First-principles data

## Ti2C (P42/mnm), (310) surface
DFT (r2SCAN) results
surface energy: 2.54 J/m2

## rhombohedral Zn<sub>8</sub>Cu<sub>9</sub>Ca<sub>2</sub> (R-3m), (10-11) slab
DFT (r2SCAN) results
surface energy: 1.20 J/m2

## ErGa3 (Pm-3m), (110) surface
DFT (r2SCAN) results
surface energy: 1.00 J/m2

## triclinic WAl<sub>6</sub>O<sub>12</sub> (P1), (102) slab
DFT (r2SCAN) results
remark: may be polar
surface energy: 1.76 J/m2

## monoclinic LiCrTe<sub>2</sub>O<sub>6</sub> (P2<sub>1</sub>), (100) slab
r2SCAN+U results
surface energy: 0.93 J/m2

## trigonal In<sub>3</sub>AuPd<sub>2</sub>Ti<sub>3</sub>Li<sub>2</sub> (P3m1), (10-13) slab
DFT (r2SCAN) results
remark: may be polar
surface energy: 1.50 J/m2

## monoclinic iron tungstate (FeWO<sub>4</sub>) (P2/c), (11-1) slab
DFT (r2SCAN) results
surface energy: 0.50 J/m2

## BaLaSbTe (R3m), (10-14) surface
DFT (r2SCAN) results
surface energy: 0.40 J/m2

## Ti2W3Re2Os (R-3m), (01-12) surface
DFT (r2SCAN) results
surface energy: 3.72 J/m2

## orthorhombic Cr<sub>5</sub>C<sub>4</sub>N (Amm2), (051) slab, no spin
DFT (r2SCAN) results
surface energy: 3.66 J/m2

## rhombohedral Rh<sub>3</sub>Ni<sub>2</sub>Y<sub>5</sub> (R-3m), (0001) slab
DFT (r2SCAN) results
surface energy: 1.32 J/m2

## tetragonal Zn<sub>2</sub>MgNF<sub>3</sub> (P4/mmm), (001) slab
DFT (r2SCAN) results
surface energy: 0.50 J/m2

## monoclinic GeB<sub>2</sub>As<sub>4</sub>O<sub>11</sub> (C2), (11-1) slab
DFT (r2SCAN) results
surface energy: 0.55 J/m2

## cubic Fe<sub>5</sub>Nb<sub>4</sub>Sb<sub>4</sub> (P-43m), (100) slab
DFT (r2SCAN) results
surface energy: 1.85 J/m2

## cubic tin monoxide (SnO) (P2<sub>1</sub>3), (111) slab
r2SCAN+rVV10 results
remark: may be polar
surface energy: 0.64 J/m2

## Lu2Al3C3N (P63/mmc), (10-10) surface
DFT (r2SCAN) results
surface energy: 1.88 J/m2

## monoclinic YSiBr<sub>5</sub> (P2<sub>1</sub>/m), (10-4) slab
DFT (r2SCAN) results
surface energy: 0.03 J/m2

## triclinic MoKOCl<sub>2</sub>F<sub>3</sub> (P-1), (001) slab
r2SCAN+rVV10 results
surface energy: 0.10 J/m2

## pseudobrookite magnesium dititanate, (110) slab
r2SCAN+rVV10 results
surface energy: 1.04 J/m2

## hexagonal Ni<sub>2</sub>SrGe (P6<sub>3</sub>/mmc), (11-24) slab, no spin
DFT-PBEsol results
surface energy: 1.21 J/m2

## tetragonal Al<sub>2</sub>ZnCu<sub>12</sub>GeS<sub>16</sub> (I-42m), (321) slab
DFT (r2SCAN) results
remark: perhaps lowered by a distortion
surface energy: 0.65 J/m2

## BiSbTe3 (C2/m), (401) surface
r2SCAN+rVV10 results
surface energy: 0.23 J/m2

## tetragonal AlZn<sub>2</sub>CuSe<sub>4</sub> (I-42m), (001) slab
DFT (r2SCAN) results
surface energy: 0.57 J/m2

## tetragonal ZnCu<sub>14</sub>Si<sub>4</sub> (I-42d), (211) slab
DFT (r2SCAN) results
surface energy: 1.50 J/m2